First-principles data

Task: estimate the DFT-r2SCAN result for La12Rh6Sn (No. 204).
Answer: La 5d orbital occupancy per atom 2.1, barycentre of the filled part of the La 5d band referenced to the Fermi energy -1.68 eV, La 4f orbital occupancy per atom 0.2, barycentre of the filled part of the La 4f band referenced to the Fermi energy -1.71 eV, Rh 4d orbital occupancy per atom 8.3 and barycentre of the filled part of the Rh 4d band referenced to the Fermi energy -2.51 eV

Q: What does r2SCAN+U give for PbCrO(BO3) (No. 62)?
A: The B 2p orbital occupancy per atom is 1.1, the band center ε_2p − E_VBM of occupied B states is -5.72 eV, the O 2p orbital occupancy per atom is 5.0 and the band center ε_2p − E_VBM of occupied O states is -4.05 eV.

Q: What does DFT-r2SCAN give for V5Mn6Ge (No. 65)?
A: The Ge 4p orbital occupancy per atom is 3.5 and the barycentre of the filled part of the Ge 4p band referenced to the Fermi energy is -4.03 eV.

Q: What does r2SCAN+rVV10 give for C6H16O4SSn (No. 2)?
A: The Sn 5s orbital occupancy per atom is 1.0, the band center ε_5s − E_VBM of occupied Sn states is -5.87 eV, the Sn 5p orbital occupancy per atom is 1.3, the band center ε_5p − E_VBM of occupied Sn states is -4.23 eV, the H 1s orbital occupancy per atom is 0.7 and the band center ε_1s − E_VBM of occupied H states is -4.97 eV.

Task: estimate the DFT-r2SCAN result for Ca2Zn4In3Al (No. 115).
Answer: Zn 3d orbital occupancy per atom 10, barycentre of the filled part of the Zn 3d band referenced to the Fermi energy -7.52 eV, In 5s orbital occupancy per atom 1.5, barycentre of the filled part of the In 5s band referenced to the Fermi energy -5.83 eV, In 5p orbital occupancy per atom 3.2 and barycentre of the filled part of the In 5p band referenced to the Fermi energy -2.45 eV

Task: estimate the DFT-r2SCAN result for BaRh2P2 (No. 139).
Answer: Ba 5p orbital occupancy per atom 6.0, barycentre of the filled part of the Ba 5p band referenced to the Fermi energy -14.18 eV, Rh 4d orbital occupancy per atom 8.3, barycentre of the filled part of the Rh 4d band referenced to the Fermi energy -3.90 eV, P 3p orbital occupancy per atom 3.8 and barycentre of the filled part of the P 3p band referenced to the Fermi energy -4.55 eV

Q: What does DFT-r2SCAN give for CsZnF4 (No. 15)?
A: The Cs 5p orbital occupancy per atom is 6.0, the band center ε_5p − E_VBM of occupied Cs states is -4.30 eV, the Zn 3d orbital occupancy per atom is 9.6, the band center ε_3d − E_VBM of occupied Zn states is -4.49 eV, the F 2p orbital occupancy per atom is 5.7 and the band center ε_2p − E_VBM of occupied F states is -1.48 eV.

Q: What does DFT-r2SCAN give for La8Co3Ru (No. 8)?
A: The La 5d orbital occupancy per atom is 2.2, the barycentre of the filled part of the La 5d band referenced to the Fermi energy is -1.68 eV, the La 4f orbital occupancy per atom is 0.2, the barycentre of the filled part of the La 4f band referenced to the Fermi energy is -1.60 eV, the Co 3d orbital occupancy per atom is 8.0 and the barycentre of the filled part of the Co 3d band referenced to the Fermi energy is -1.88 eV.

Task: estimate the DFT-r2SCAN result for RhAgSn4 (No. 140).
Answer: Sn 5p orbital occupancy per atom 2.5 and barycentre of the filled part of the Sn 5p band referenced to the Fermi energy -3.72 eV

Task: estimate the DFT-r2SCAN result for NaBaNdSi3O9 (No. 19).
Answer: Ba 5p orbital occupancy per atom 5.9, band center ε_5p − E_VBM of occupied Ba states -9.71 eV, Nd 5d orbital occupancy per atom 1.2, band center ε_5d − E_VBM of occupied Nd states -2.41 eV, Si 3p orbital occupancy per atom 0.9 and band center ε_3p − E_VBM of occupied Si states -3.89 eV

Q: What does DFT-r2SCAN give for Ni6SnSi (No. 123)?
A: The Ni 3d orbital occupancy per atom is 8.9, the barycentre of the filled part of the Ni 3d band referenced to the Fermi energy is -1.98 eV, the Sn 5s orbital occupancy per atom is 1.5, the barycentre of the filled part of the Sn 5s band referenced to the Fermi energy is -8.59 eV, the Sn 5p orbital occupancy per atom is 2.9 and the barycentre of the filled part of the Sn 5p band referenced to the Fermi energy is -4.69 eV.

Task: estimate the r2SCAN+rVV10 result for C6H6BiCl4N3 (No. 2).
Answer: Bi 6s orbital occupancy per atom 2.0, band center ε_6s − E_VBM of occupied Bi states -8.70 eV, Bi 6p orbital occupancy per atom 1.5, band center ε_6p − E_VBM of occupied Bi states -2.97 eV, C 2p orbital occupancy per atom 2.8 and band center ε_2p − E_VBM of occupied C states -4.51 eV

Q: What does DFT-r2SCAN give for La8AgZn2 (C2/m)?
A: The La 5d orbital occupancy per atom is 2.4, the barycentre of the filled part of the La 5d band referenced to the Fermi energy is -1.06 eV, the La 4f orbital occupancy per atom is 0.1, the barycentre of the filled part of the La 4f band referenced to the Fermi energy is -0.72 eV, the Ag 4d orbital occupancy per atom is 9.7 and the barycentre of the filled part of the Ag 4d band referenced to the Fermi energy is -5.21 eV.

Q: What does DFT-r2SCAN give for LiCmCl4 (I41/a)?
A: The occupation number n_6d per Cm atom is 1.6, the occupation number n_5f per Cm atom is 7.1, the centre of the filled Cm 5f band with respect to the valence band maximum is -1.46 eV, the Cl 3p orbital occupancy per atom is 5.5 and the band center ε_3p − E_VBM of occupied Cl states is -1.56 eV.

Task: estimate the DFT-r2SCAN result for CaZnAs (C2/m).
Answer: Zn 3d orbital occupancy per atom 10, band center ε_3d − E_VBM of occupied Zn states -7.66 eV, As 4s orbital occupancy per atom 1.8, band center ε_4s − E_VBM of occupied As states -11.10 eV, As 4p orbital occupancy per atom 4.9 and band center ε_4p − E_VBM of occupied As states -2.80 eV

Q: What does DFT-r2SCAN give for In8Ga6Sn (No. 148)?
A: The In 5s orbital occupancy per atom is 1.2, the barycentre of the filled part of the In 5s band referenced to the Fermi energy is -4.88 eV, the In 5p orbital occupancy per atom is 1.7, the barycentre of the filled part of the In 5p band referenced to the Fermi energy is -3.66 eV, the Ga 4s orbital occupancy per atom is 1.3 and the barycentre of the filled part of the Ga 4s band referenced to the Fermi energy is -5.45 eV.

Q: What does r2SCAN+rVV10 give for Rb3SBr (No. 62)?
A: The Rb 4p orbital occupancy per atom is 6.0, the band center ε_4p − E_VBM of occupied Rb states is -10.99 eV, the S 3p orbital occupancy per atom is 5.4, the band center ε_3p − E_VBM of occupied S states is -0.26 eV, the Br 4p orbital occupancy per atom is 5.8 and the band center ε_4p − E_VBM of occupied Br states is -3.13 eV.

Task: estimate the DFT-r2SCAN result for Zr5In2C3 (No. 166).
Answer: Zr 4d orbital occupancy per atom 2.8, In 5s orbital occupancy per atom 1.2, barycentre of the filled part of the In 5s band referenced to the Fermi energy -5.15 eV, In 5p orbital occupancy per atom 2.2, barycentre of the filled part of the In 5p band referenced to the Fermi energy -2.14 eV and C 2p orbital occupancy per atom 3.3

Q: What does DFT-r2SCAN give for Sc4SnBiN2 (No. 187)?
A: The Bi 6s orbital occupancy per atom is 1.7, the barycentre of the filled part of the Bi 6s band referenced to the Fermi energy is -11.95 eV, the Bi 6p orbital occupancy per atom is 3.5, the barycentre of the filled part of the Bi 6p band referenced to the Fermi energy is -3.70 eV, the N 2p orbital occupancy per atom is 4.2 and the barycentre of the filled part of the N 2p band referenced to the Fermi energy is -4.39 eV.

Q: What does DFT-r2SCAN give for K3CeTa2O9 (No. 164)?
A: The Ta 5d orbital occupancy per atom is 2.3, the barycentre of the filled part of the Ta 5d band referenced to the Fermi energy is -3.33 eV, the O 2p orbital occupancy per atom is 4.9 and the barycentre of the filled part of the O 2p band referenced to the Fermi energy is -1.89 eV.

Q: What does DFT-r2SCAN give for Au2Zn3Ga (No. 26)?
A: The Au 5d orbital occupancy per atom is 9.7, the barycentre of the filled part of the Au 5d band referenced to the Fermi energy is -5.40 eV, the Zn 3d orbital occupancy per atom is 10, the barycentre of the filled part of the Zn 3d band referenced to the Fermi energy is -7.78 eV, the Ga 4s orbital occupancy per atom is 1.5 and the barycentre of the filled part of the Ga 4s band referenced to the Fermi energy is -6.18 eV.

Task: estimate the DFT-r2SCAN result for Pd2Pt2Cu (Immm).
Answer: Pd 4d orbital occupancy per atom 9.3, barycentre of the filled part of the Pd 4d band referenced to the Fermi energy -2.75 eV, Pt 5d orbital occupancy per atom 9.0, barycentre of the filled part of the Pt 5d band referenced to the Fermi energy -3.08 eV, Cu 3d orbital occupancy per atom 9.7 and barycentre of the filled part of the Cu 3d band referenced to the Fermi energy -2.19 eV

Task: estimate the DFT-r2SCAN result for Ti3Mo2In (No. 123).
Answer: In 5p orbital occupancy per atom 2.5 and barycentre of the filled part of the In 5p band referenced to the Fermi energy -2.61 eV

Task: estimate the DFT-r2SCAN result for SrPt2ZnSi2 (P-3m1).
Answer: Pt 5d orbital occupancy per atom 9.1, barycentre of the filled part of the Pt 5d band referenced to the Fermi energy -4.25 eV, Zn 3d orbital occupancy per atom 10, barycentre of the filled part of the Zn 3d band referenced to the Fermi energy -8.03 eV, Si 3p orbital occupancy per atom 3.3 and barycentre of the filled part of the Si 3p band referenced to the Fermi energy -3.93 eV